## iridium monosilicide in Pnma, #62, vacancy-mediated migration of Hf, Ir sublattice, paired with V_Ir, lattice parameters b < a < c, rich limits at the elemental references or the onset of spontaneous vacancy formation, other compounds not considered
RPBE on r2SCAN geometries results
remark: the same calculation in r2SCAN missed its lab check; diffusion in real samples may be far faster
Q with thermal equilibrium vacancies (Ir-rich limit): 3.86 eV
Q with thermal equilibrium vacancies (Si-rich limit): 2.53 eV

## AuAl2 in Fm-3m, Pd migration by the vacancy mechanism, on Al's site, paired with a vacancy of Al, rich limits set by the pure elements or spontaneous vacancies, ignoring other compounds
PBEsol on r2SCAN geometries results
remark: the same calculation in r2SCAN missed its lab check; diffusion in real samples may be far faster
Q with thermal equilibrium vacancies (Au-rich limit): 2.02 eV
Q with thermal equilibrium vacancies (Al-rich limit): 2.70 eV

## platinum dialuminide in Fm-3m, #225, vacancy-mediated migration of Sb, substitutional on the Al site, paired with an Al vacancy, chemical potentials limited by the elemental phases or spontaneous vacancy formation, competing compounds neglected
optB86b-vdW on r2SCAN geometries results
remark: the same calculation in r2SCAN missed its lab check; diffusion in real samples may be far faster
Q with thermal equilibrium vacancies (Pt-rich limit): 1.86 eV
Q with thermal equilibrium vacancies (Al-rich limit): 3.18 eV

## ruthenium monosilicide in Pm-3m, #221, vacancy-mediated migration of Fe, substitutional on the Si site, paired with a Si vacancy, chemical potentials limited by the elemental phases or spontaneous vacancy formation, competing compounds neglected
optB86b-vdW on r2SCAN geometries results
remark: the same calculation in r2SCAN missed its lab check; diffusion in real samples may be far faster
Q with thermal equilibrium vacancies (Ru-rich limit): 2.92 eV
Q with thermal equilibrium vacancies (Si-rich limit): 3.52 eV

## titanium silicon carbide in P63/mmc, #194, vacancy-mediated migration of Pd, substitutional on the Si site, paired with V_Si
PBEsol on r2SCAN geometries results
remark: the same calculation in r2SCAN missed its lab check; diffusion in real samples may be far faster
activation energy for diffusion including the vacancy formation energy relative to bulk silicon: 3.27 eV

## rhodium aluminide in Pm-3m, #221, vacancy-mediated migration of Ir, starting pair Ir_Al–V_Al, lowest pair with Ir at Rh's site, elemental or spontaneous-vacancy rich limits, no competing compounds
PBEsol on r2SCAN geometries results
remark: the same calculation in r2SCAN missed its lab check; an upper bound; diffusion in real samples may be far faster
Q with thermal equilibrium vacancies (Rh-rich limit): 2.06 eV
Q with thermal equilibrium vacancies (Al-rich limit): 3.99 eV

## niobium in Im-3m, #229, vacancy-mediated migration of Sc, substitutional on the Nb site, paired with V_Nb
RPBE on r2SCAN geometries results
remark: the same calculation in r2SCAN missed its lab check on differences between solutes
activation energy for diffusion including vacancy formation, thermal equilibrium vacancies: 2.77 eV
extrinsic diffusion activation energy (fixed vacancy concentration): 0.16 eV

## AlOs in Pm-3m, #221, vacancy-mediated migration of La, starting pair La_Os–V_Os, lowest pair with La at Al's site, elemental or spontaneous-vacancy rich limits, no competing compounds
optB86b-vdW on r2SCAN geometries results
remark: the same calculation in r2SCAN missed its lab check; an upper bound; diffusion in real samples may be far faster
Q with thermal equilibrium vacancies (Os-rich limit): 3.81 eV
Q with thermal equilibrium vacancies (Al-rich limit): 3.08 eV

## divanadium nitride in P-31m, #162, vacancy-mediated migration of Os, substitutional on the V site, paired with a V vacancy, chemical potentials limited by the elemental phases or spontaneous vacancy formation, competing compounds neglected
PBEsol on r2SCAN geometries results
remark: the same calculation in r2SCAN missed its lab check; diffusion in real samples may be far faster
Q with thermal equilibrium vacancies (V-rich limit): 5.58 eV
Q with thermal equilibrium vacancies (N-rich limit): 3.90 eV

## hafnium in P63/mmc, #194, vacancy-mediated migration of Fe, substitutional on the Hf site, paired with V_Hf
r2SCAN meta-GGA results
remark: this method missed its lab check on differences between solutes
activation energy for diffusion including vacancy formation, thermal equilibrium vacancies: 3.33 eV
extrinsic diffusion activation energy (fixed vacancy concentration): 0.81 eV

## dimolybdenum carbide in Pbcn, #60, vacancy-mediated migration of Sc, on the Mo site, paired with a V_Mo, axes a < c < b, rich limits from the pure elements or spontaneous vacancy formation, competing phases ignored
RPBE on r2SCAN geometries results
remark: the same calculation in r2SCAN missed its lab check; diffusion in real samples may be far faster
Q with thermal equilibrium vacancies (Mo-rich limit): 5.01 eV
Q with thermal equilibrium vacancies (C-rich limit): 4.73 eV

## AlSc in Pm-3m, #221, vacancy-mediated migration of Fe, substitutional on the Al site, paired with an Al vacancy, chemical potentials limited by the elemental phases or spontaneous vacancy formation, competing compounds neglected
r2SCAN meta-GGA results
remark: this method missed its lab check; the whole cell distorts, so it may depend on the cell's size; an upper bound; diffusion in real samples may be far faster
Q with thermal equilibrium vacancies (Sc-rich limit): 3.26 eV
Q with thermal equilibrium vacancies (Al-rich limit): 4.24 eV